Computed values

optB88-vdW//rev-vdW-DF2 run on CH3CH2CHC on Si-terminated HfSi(210) (b < c < a setting) (remark: the same calculation in rev-vdW-DF2 missed its lab check) finished: formation energy (against CH4(g) and H2(g)) = 3.03 eV
rev-vdW-DF2 run on CF2C(O)O adsorbed on Ir(111) precovered with 7.8 F per nm², 1.03 nm² cell (remark: this method missed its lab check on clean surfaces) finished: formation energy (against H2O(g), CH4(g), HF(g) and H2(g)) = 4.14 eV, change in adsorption energy from the clean surface (positive if weaker) = 0.15 eV
r2SCAN run on interstitial O near the interface of monoclinic ZrO2(001) on amorphous SiO2, 4.1 Å into the amorphous SiO2 from interface 1, bonded to 2 Si at charge 0, bonded to 2 Si at charge -2, Fermi level at the VBM of monoclinic ZrO2, against O2 molecules (remark: one site in one model; includes a wider rearrangement of the stack; the defect moves or rebonds away from this site; not converged with the cell's size; its depth differs with its charge; not checked against measurements) finished: formation energy (charge -2) = 5.12 eV
HSE06 (relaxed in HSE06) run on F_O in amorphous In-Ga-Zn-O (In:Ga:Zn = 2:3:1), in place of an O atom that was bonded to Ga at 1.86 and 1.87 Å and In at 2.30 Å, Fermi level at the bottom of the conduction band, with 1/2 F2 and 1/2 O2 as references (remark: a learned potential made the glass; not checked against measurements; one site in one model; includes a lasting rearrangement of the glass) finished: formation energy (charge +1) = -0.69 eV
rev-vdW-DF2 run on ZrCp2 adsorbed on Al-terminated D023-ZrAl3(110) (remark: this method missed its lab check) finished: formation energy (against Zr(s), CH4(g) and H2(g)) = 8.76 eV
HSE06 run on V_O defect in amorphous In-W oxide, In/W = 5/1, site mean, EF set to the CBM, μ = ½E(O2) (remark: a learned potential made the glass; not checked against measurements; single trapped electrons weren't searched, and may be lower in hybrids; at some sites another trap is over 1 eV lower) finished: formation energy (charge 0) = 3.52 eV
RPBE//rev-vdW-DF2 run on CH3C adsorbed on Al/Ru-terminated RuAl(110) (remark: the same calculation in rev-vdW-DF2 missed its lab check) finished: formation energy (against CH4(g) and H2(g)) = 1.61 eV
DD-PBE0 run on interstitial O in amorphous In-Ga-Zn oxide (In:Ga:Zn = 2:1:2), at a site where it rests at charge 0 as a peroxide ion, with O bonded to Ga at 1.88 Å, In at 2.24 Å, and O bonded to In at 2.19 Å, In at 2.24 Å, Fermi level at the conduction band minimum, against ½O2 (remark: a learned potential made the glass; not checked against measurements, and a related check on crystals missed; one site in one model; includes a lasting rearrangement of the glass) finished: formation energy (charge -2) = -1.40 eV
r2SCAN run on oxygen interstitial close to the amorphous HfO2/amorphous Al2O3 interface, 0.9 Å into the amorphous HfO2 from interface 1, bonded to 1 Hf + 1 O at charge +2, bonded to 2 Al + 1 Hf at charge -2, Fermi level at the VBM of amorphous HfO2, against O2 molecules (remark: one site in one model; not converged with the cell's size; its depth differs with its charge; not checked against measurements) finished: formation energy (charge -1) = 1.88 eV, formation energy (charge -2) = 2.48 eV
r2SCAN+rVV10//rev-vdW-DF2 run on AlH(CH3) on Al/Ir-terminated IrAl(110) with 15.6 preadsorbed Ir atoms per nm², A = 1.02 nm² (remark: the same calculation in rev-vdW-DF2 missed its lab check on clean surfaces; a bond is so stretched that an adsorbate may be little more than its pieces; an adsorbed state may be short-lived) finished: formation energy (against Al(s) and CH4(g)) = -2.53 eV, change in adsorption energy from the clean surface (positive if weaker) = -0.42 eV
r2SCAN run on O interstitial (O_i) near the interface, o-HfO2(100) on a-SiO2, 0.1 Å into the orthorhombic HfO2 from interface 1, bonded to 1 Hf + 1 O at charge +1, bonded to 1 Hf + 1 Si at charge -2, Fermi level at the VBM of orthorhombic HfO2, against O2 molecules (remark: one site in one model; not checked against measurements) finished: formation energy (charge +1) = -0.13 eV, formation energy (charge 0) = 0.87 eV, formation energy (charge -1) = 2.59 eV, formation energy (charge -2) = 3.40 eV
optB88-vdW//rev-vdW-DF2 run on AlH(CH3) adsorbed on the Cl-precovered (6.6 nm⁻²), Al/Co-terminated CoAl(110) surface, A = 0.91 nm² (remark: the same calculation in rev-vdW-DF2 missed its lab check on clean surfaces; a bond is so stretched that an adsorbate may be little more than its pieces; an adsorbed state may be short-lived) finished: formation energy (against Al(s) and CH4(g)) = -1.42 eV, change in adsorption energy from the clean surface (positive if weaker) = 0.16 eV
HISS run on interstitial O near the interface of SiO2 on Si(111), 9.0 Å into the Si from interface 2, bonded to 2 Si at charge 0, Fermi level at the VBM of Si, against O2 molecules (remark: one site in one model; not checked against measurements) finished: formation energy (charge 0) = -2.88 eV
RPBE//rev-vdW-DF2 run on MoCl adsorbate on the silicon-terminated (110) face of Mo3Si already covered by 5.9 additional silicon atoms per square nanometer, A = 1.35 nm² (remark: the same calculation in rev-vdW-DF2 missed its lab check on clean surfaces) finished: formation energy (against Mo(s), HCl(g) and H2(g)) = -0.30 eV, change in adsorption energy from the clean surface (positive if weaker) = 0.34 eV
HISS run on Ga vacancy near the interface of SiO2 on the polar faces of Al0.25Ga0.75N, 3.2 Å into the Al0.25Ga0.75N from interface 1, the metal face, (0001), of Al0.25Ga0.75N against SiO2, at a site bonded to 4 N, Fermi level at the VBM of Al0.25Ga0.75N, against α-Ga (remark: one site in one model; not converged with the cell's size; a hybrid's energy for a metal is a doubtful reference; not checked against measurements) finished: formation energy (charge -3) = 15.65 eV
RPBE//rev-vdW-DF2 run on OOH adsorbed on Ru(0001) precovered with 5.9 Cl per nm², 1.02 nm² cell (remark: the same calculation in rev-vdW-DF2 missed its lab check on clean surfaces; an adsorbed state may be short-lived) finished: formation energy (against H2O(g) and H2(g)) = 3.85 eV